Calculated properties

Calculations on a neutral Ti-on-In antisite in Ti2Ir2In [P4/mbm] (30-atom cell) with HSE06 yield a mean density of states in a window of roughly ±0.4 eV centred on EF of 0.418 states/eV per atom.

With PET-OMAD-S (machine-learned potential), we obtain for Hf3Ru2Ga [P4/mmm] an elastic stiffness constant C44 of 68.47 GPa, a polycrystalline Poisson's ratio ν (Hill average) of 0.334, a polycrystalline longitudinal elastic wave velocity vl of 4.295 km/s, an isotropic aggregate VS of 2.145 km/s and a Debye characteristic temperature from elastic data of 278.8 K.

With BEEF-vdW, we obtain for the Sc2Ni6Si(001) surface [C2/m] (10.7 Å thick film) a work function Φ of 4.81 eV.

With SevenNet-l3i5+D3(BJ) (machine-learned potential), we obtain for a Mn atom occupying a Cd lattice site in CdAs2 [I4122] (sublattice concentration 1/16) an energy of substitution of 0.57 eV.

Calculations on the Ni2Ge3O8(100) surface [C2/m] (9.4 Å thick film) with LDA yield a maximum spin magnetic moment on a single atom of 1.569 μB.

Calculations on the Al(001) surface [P4132] (5.2 Å thick film) with PBEsol yield a mean density of states in a window of roughly ±0.2 eV centred on EF of 0.459 states/eV per atom.

With HSE06, we obtain for the WCo2Al(110) surface [P4/mmm] (9.6 Å thick film) a work function Φ of 4.70 eV.

With HSE06+D3(BJ), we obtain for a neutral Ti-site vacancy in Ti3VTe8 [R-3m] (24-atom supercell) a net spin magnetisation per cell of 3.015 μB and a maximum spin magnetic moment on a single atom of 1.931 μB.

With PBEsol, we obtain for the Ti2TaNbC4(110) surface [P4mm] (11.0 Å thick film) a mean density of states in a window of roughly ±0.2 eV centred on EF of 0.313 states/eV per atom.

Calculations on the (11-20) surface of BeZn3Se4 [R3m] (9.7 Å film) with HSE06 yield a computed electronic band gap of 3.10 eV.

Calculations on the (10-11) surface of Co2Ni2Cu3 [R-3m] (8.5 Å film) with r²SCAN yield a work function Φ of 4.60 eV.

Calculations on a Sn atom occupying a Bi lattice site in CsBiSe2 [R-3m] (sublattice concentration 1/7) with r²SCAN yield a net spin magnetisation per cell of 1 μB and a maximum spin magnetic moment on a single atom of 0.211 μB.

With HSE06, we obtain for the thortveitite-type Mn2As2O7(110) surface (15.7 Å thick film) (remark: not the ground state) a surface formation energy of 0.41 J m-2.

With r²SCAN+rVV10, we obtain for the fluorite-type AuGa2(111) surface (3.5 Å thick film) (remark: doubtful) a work function Φ of 4.31 eV.

Calculations on TiTe5 [Cmcm] with rVV10 yield a lowest zone-center optical phonon frequency (negative if imaginary) of 19.21 1/cm.

Calculations on a (010) film of MnB4 (about 11 Å thick, with Ga for the outermost B) with PBEsol yield a work function Φ of 4.34 eV.

Calculations on Hf5Fe4Al [P4/mmm] with r²SCAN (remark: doubtful) yield a spin polarization around the Fermi energy of 26.74 %.

Calculations on the LaCoAs2(100) surface [P4/nmm] (11.7 Å thick film) with PBEsol+DMFT yield a max. long-lived d moment (PM state) of 0.317 μB, a largest instantaneous d-shell magnetic moment of 1.448 μB and a quasi-particle mass in units of the bare band mass of 1.351.

With r²SCAN, we obtain for Y2FeAl4Ge2 [I4/mmm] a mean density of states in a window of roughly ±0.4 eV centred on EF of 0.377 states/eV per atom.

Calculations on the (11-20) surface of Ga3AlN4 [R3m] (7.9 Å film) with r²SCAN+D4 yield a CBM depth below vacuum of 3.71 eV.

With HSE12, we obtain for L12 TaCo3 [Pm-3m] a mean density of states in a window of roughly ±0.4 eV centred on EF of 0.335 states/eV per atom.

With r²SCAN, we obtain for the ordered W0.5Mo0.5Ge2(110) surface [P4/mmm] (7.0 Å thick film) a mean density of states in a window of roughly ±0.2 eV centred on EF of 0.690 states/eV per atom.

Calculations on the (10-10) surface of Ca2RuGa3 [P63/mmc] (9.5 Å film) with PBEsol yield a mean density of states in a window of roughly ±0.2 eV centred on EF of 0.613 states/eV per atom.

With r²SCAN, we obtain for a Ge atom occupying a Sn lattice site in ZnIn2SnO6 [R3] (sublattice concentration 1/7) a unit-cell parameter a of 5.381 angstrom, a lattice parameter c of 14.29 angstrom, a mean dopant–neighbour distance over the 6 closest atoms of 1.941 angstrom and a lattice volume change on a per-atom basis of -0.929 %.